Simulation summary

Within r2SCAN ΔSCF on r2SCAN+rVV10 geometries, a surface Ti atom (bonded to 3 N, and to O of the adsorbate; 0.7 Å above the adsorbate-free surface's top heavy atom) beside intact adsorbed OH on TiN(111) with NH adsorbed at 100% of the lattice positions that the next N atoms would occupy (at a coverage of 1.08/nm²) (remark: its lab check passed, but had no case like this; an idealized termination; a bond of the surface opens) is found to have a Ti 2p3/2 relative binding energy (substrate line set to zero) of 1.08 eV, a Ti 2p3/2 XPS shift due to initial-state effects, measured from the substrate's own peak of 0.64 eV and a ΔBE_final(Ti 2p3/2) vs. substrate peak of 0.44 eV.
A surface Ti atom (bonded to 6 O; 1.4 Å below the adsorbate-free surface's top heavy atom) beside reacted XeF2 (split into Xe (with no bond to the surface) and 2 × F (on Ti)) on hydroxylated anatase TiO2(001), with 4.7 terminal OH per nm² (coverage 0.78 per nm²) was studied in r2SCAN ΔSCF on r2SCAN+rVV10 geometries (remark: its lab check passed, but had no case like this; the real surface's full reconstruction is left out; other products may be lower; less sure for a transition metal in a compound), where its Ti 2p3/2 relative binding energy (substrate line set to zero) equals -0.26 eV, its Ti 2p3/2 XPS shift due to initial-state effects, measured from the substrate's own peak equals -0.60 eV and its ΔBE_final(Ti 2p3/2) vs. substrate peak equals 0.34 eV.
A surface Ti atom (bonded to H and 8 Si, and to Si of the adsorbate; level with the adsorbate-free surface's top heavy atom; one of 2 alike) beside reacted SiH3Cl (split into SiH3 (on Si and Ti) and Cl (on Ti)) on bare C54-TiSi2(001) (coverage 0.64 per nm²) was studied in PBEsol ΔSCF on r2SCAN+rVV10 geometries (remark: its lab check passed, but had no case like this; the thin slab distorts; the surface is metastable, as it has a lower form; other products may be lower), where its Ti 2p3/2 relative binding energy (substrate line set to zero) equals 0.47 eV.
Within r2SCAN ΔSCF on r2SCAN+rVV10 geometries, a Ti atom (in C4H12N2Ti; bonded to 2 N, and to 3 W of the surface) of the adsorbed product of the step Ti(NMe2)3* → Ti(NMe2)2* + NMe2* (earlier: Ti(NMe2)4 dissociates at its bond to NMe2) on W(110) (clean surface) (at a coverage of 0.88/nm²) (remark: not checked against measurements; the product may have lower forms; less sure for a transition metal in a compound) is found to have a core-level Ti 2p3/2 binding-energy shift (relative to Ti bonded to 4 N in gaseous Ti(NMe2)4, after adding the adsorbate-free surface's work function) of -1.61 eV, an initial-state part of the Ti 2p3/2 shift (relative to Ti bonded to 4 N in gaseous Ti(NMe2)4, after adding the adsorbate-free surface's work function) of 1.35 eV and a final-state (screening) part of the Ti 2p3/2 shift (relative to Ti bonded to 4 N in gaseous Ti(NMe2)4, after adding the adsorbate-free surface's work function) of -2.96 eV.